Within DFT-PBE, IrLaGe3 (space group I4mm) (on the lattice of LaIrSi3) is found to have a mean distance to the nearest neighbour of 2.539 Å and a mean distance from the Ge site to its first shell of neighbours of 2.535 Å.

Within DFT-PBEsol, HfO2 (space group P42/mnm) (on the lattice of RuO2) is found to have a mean distance to the nearest neighbour of 1.927 Å and a mean distance from the Hf site to its 6 nearest neighbours of 1.957 Å.

Within DFT-PBEsol, PtPb4 (space group Ccce) (on the lattice of PtSn4) is found to have a mean distance to the nearest neighbour of 2.772 Å and a mean distance from the Pb site to its 2 nearest neighbours of 2.797 Å.

Within DFT-PBEsol, VHfO4 (space group P-4m2) (remark: doubtful) is found to have a mean distance to the nearest neighbour of 1.976 Å.

Within DFT-PBE, PtCo2Fe (space group Cm) (+1.5% uniaxial strain along [001], other dimensions held) is found to have a mean distance to the nearest neighbour of 2.560 Å, a shortest distance from Co to its first shell of neighbours of 2.530 Å and a longest distance from Co to its first shell of neighbours of 2.774 Å.

Within DFT-PBEsol, a two-dimensional crystal of BiSbSe3 is found to have a mean distance to the nearest neighbour of 2.847 Å, a height between the outermost atoms of 6.918 Å, a lattice constant a of 4.054 Å and a mean distance from the Se site to its first shell of neighbours of 2.913 Å.

TiHfO4 (space group I-4m2) (+1.5% biaxial strain in the (001) plane, other dimensions held) was studied in DFT-PBE, where its mean distance to the nearest neighbour equals 2.014 Å, its shortest distance from O to its first shell of neighbours equals 1.995 Å and its longest distance from O to its first shell of neighbours equals 2.149 Å.

Within DFT (r2SCAN), BiZnCu6 (space group Pmm2) (+2% biaxial strain in the (010) plane, other dimensions held) is found to have a mean distance to the nearest neighbour of 2.561 Å, a shortest distance from Cu to its first shell of neighbours of 2.446 Å and a longest distance from Cu to its first shell of neighbours of 3.251 Å.

Within DFT-PBE, a sheet of ScSbSeTe2 (+1% uniaxial strain along a shortest lattice vector, other dimensions held) is found to have a mean distance to the nearest neighbour of 2.907 Å, a height between the outermost atoms of 6.859 Å, a shortest distance from Sb to its first shell of neighbours of 2.964 Å and a longest distance from Sb to its first shell of neighbours of 3.077 Å.

Within PBE+D3(BJ), VPBr (space group P-6m2) (on the lattice of TaPBr) is found to have a mean distance to the nearest neighbour of 2.466 Å and a mean distance from the V site to its 6 nearest neighbours of 2.466 Å.

A two-dimensional crystal of SnZrNbSe6 was studied in DFT-PBEsol, where its mean distance to the nearest neighbour equals 2.620 Å, its height between the outermost atoms equals 3.118 Å, its lattice constant a equals 6.507 Å and its mean distance from the Nb site to its 6 nearest neighbours equals 2.594 Å.

A two-dimensional crystal of VTe2 was studied in DFT-PBEsol, where its mean distance to the nearest neighbour equals 2.680 Å, its height between the outermost atoms equals 3.499 Å, its lattice constant a equals 3.516 Å and its mean distance from the V site to its 6 nearest neighbours equals 2.680 Å.

Within DFT-PBEsol, Ge2ZrTiO8 (space group Pmm2) (on the lattice of Hf2ZrTiO8) is found to have a mean distance to the nearest neighbour of 1.962 Å and a mean distance from the Ge site to its 4 nearest neighbours of 1.951 Å.

GaBP2 (space group R3m) (-4.5% biaxial strain in the (0001) plane, other dimensions held) was studied in DFT (r2SCAN), where its mean distance to the nearest neighbour equals 2.029 Å, its shortest distance from Ga to its first shell of neighbours equals 2.201 Å and its longest distance from Ga to its first shell of neighbours equals 2.296 Å.

Within PBE+D3(BJ), GaInSeTe (space group P3m1) (+5.4% shear strain between [11-20] and [1-100]) is found to have a mean distance to the nearest neighbour of 2.629 Å, a shortest distance from Ga to its first shell of neighbours of 2.456 Å and a longest distance from Ga to its first shell of neighbours of 2.694 Å.

Within DFT-PBE, Ir3AgPt (space group R3m) (on the lattice of PtAgCu3) is found to have a mean distance to the nearest neighbour of 2.653 Å and a mean distance from the Ir site to its 12 nearest neighbours of 2.700 Å.